First-principles data

trigonal TiSiC2 [#156], (11-20)-oriented surface, 6.4 Å film | r²SCAN | theoretical band gap 1.07 eV
monoclinic Mo2WS3Se3 [#8] | PBE+D3(BJ) | cell length a 12.48 Å | b lattice parameter 3.218 Å | unit-cell parameter c 9.661 Å